crystal, space group, functional, result, experimental value
La₅Ge₅Si₂, Cmcm, r2SCAN, D_calc 6.16 g cm⁻³; energy relative to competing phases 48 meV per atom; atomisation energy per atom 4.85 eV per atom; Fermi-level density of states 0.55 per eV per atom, -
HgInPSe, R3m, r2SCAN+rVV10, D_calc 6.54 g cm⁻³; energy relative to competing phases 29 meV per atom; atomisation energy per atom 2.72 eV per atom, -
Heusler Ni2HfAl, Fm-3m, r2SCAN, D_calc 9.72 g cm⁻³; energy relative to competing phases 17 meV per atom; atomisation energy per atom 5.45 eV per atom; Fermi-level density of states 0.67 per eV per atom, -
Heusler Ru₂VSi, -, r2SCAN, D_calc 9.11 g cm⁻³; energy relative to competing phases -76 meV per atom; atomisation energy per atom 6.13 eV per atom; Fermi-level density of states 0.51 per eV per atom, -
Pt₂Si, I4/mmm, r2SCAN, D_calc 14.99 g cm⁻³; energy relative to competing phases -73 meV per atom; atomisation energy per atom 6.11 eV per atom; Fermi-level density of states 0.23 per eV per atom, "density 15.196 g/cm³ (α, ZrH2 type, at 34 at.% Si, X-ray density)"
MoZn₃, Pm-3m, r2SCAN, D_calc 8.65 g cm⁻³; energy relative to competing phases -42 meV per atom; atomisation energy per atom 2.58 eV per atom; Fermi-level density of states 0.21 per eV per atom, -
Bi₂TeSe₂, Pnma, r2SCAN+rVV10, D_calc 7.40 g cm⁻³; energy relative to competing phases 47 meV per atom; atomisation energy per atom 2.92 eV per atom, "Bi2TeSe2 (tetradymite structure, R-3m): density 7.94 g/cm³ (from X-ray cell)"
NaHgBr3, Pnma, r2SCAN+rVV10, D_calc 5.06 g cm⁻³; energy relative to competing phases 49 meV per atom; atomisation energy per atom 2.26 eV per atom, -
HgIn₂S₄ thiospinel, -, r2SCAN+rVV10, D_calc 5.74 g cm⁻³; energy relative to competing phases -32 meV per atom; atomisation energy per atom 3.27 eV per atom, "density 5.79 g/cm³ (spinel, directly measured density)"
ScAlO3 perovskite, Pnma, r2SCAN+rVV10, D_calc 4.32 g cm⁻³; energy relative to competing phases 4 meV per atom; atomisation energy per atom 6.94 eV per atom, density 4.28 g/cm³ (perovskite)
SrSmAl4, F-43m, r2SCAN, D_calc 4.35 g cm⁻³; energy relative to competing phases 36 meV per atom; Fermi-level density of states 0.46 per eV per atom, -
VAs, Cmcm, r2SCAN, D_calc 6.37 g cm⁻³; energy relative to competing phases -88 meV per atom; Fermi-level density of states 0.29 per eV per atom, VAs (Pnma): density 6.28 g/cm³
BaErAgS₃, C2/m, r2SCANh, D_calc 5.77 g cm⁻³; energy relative to competing phases 9 meV per atom, -
L12 Ti₃Al, -, r2SCAN, D_calc 4.27 g cm⁻³; energy relative to competing phases 28 meV per atom; Fermi-level density of states 0.95 per eV per atom, Ti3Al (P63/mmc): density 4.2 g/cm³
LiIr, P-6m2, r2SCAN, D_calc 12.48 g cm⁻³; energy relative to competing phases 24 meV per atom; atomisation energy per atom 4.61 eV per atom; Fermi-level density of states 0.54 per eV per atom, -
SrAl₂O(BO₃)₂, R-3c, r2SCAN, D_calc 2.73 g cm⁻³; energy relative to competing phases 22 meV per atom; atomisation energy per atom 6.50 eV per atom, -
BaSnS₂, P2₁/c, r2SCAN+rVV10, D_calc 4.61 g cm⁻³; energy relative to competing phases -15 meV per atom; atomisation energy per atom 4.47 eV per atom, "density 4.6298 g/cm³ (monoclinic, from X-ray cell)"
NiRhTeO₆, P4₂nm, r2SCAN+U, D_calc 6.65 g cm⁻³; energy relative to competing phases 20 meV per atom, -
MgZrO3, R-3, r2SCAN+rVV10, D_calc 4.72 g cm⁻³; energy relative to competing phases 79 meV per atom; atomisation energy per atom 6.68 eV per atom, -
mitrofanovite Pt3Te4, R-3m, r2SCAN+rVV10, D_calc 10.97 g cm⁻³; energy relative to competing phases -6 meV per atom; atomisation energy per atom 4.46 eV per atom; Fermi-level density of states 0.29 per eV per atom, -
carlfriesite (CaTe₃O₈), -, r2SCAN, D_calc 5.65 g cm⁻³; energy relative to competing phases -29 meV per atom; atomisation energy per atom 4.17 eV per atom, "density 5.699 g/cm³ (carlfriesite, calculated from cell, X-ray)"
ZnRuO4, P2/c, r2SCAN, D_calc 6.01 g cm⁻³; energy relative to competing phases 45 meV per atom; atomisation energy per atom 4.31 eV per atom, -
Ti₂CrB₂, P4/mbm, r2SCAN, D_calc 5.23 g cm⁻³; energy relative to competing phases 42 meV per atom; atomisation energy per atom 5.70 eV per atom; Fermi-level density of states 0.41 per eV per atom, -
BaCu₂Ga, R-3m, r2SCAN, D_calc 6.17 g cm⁻³; energy relative to competing phases 5 meV per atom; atomisation energy per atom 3.42 eV per atom; Fermi-level density of states 0.45 per eV per atom, -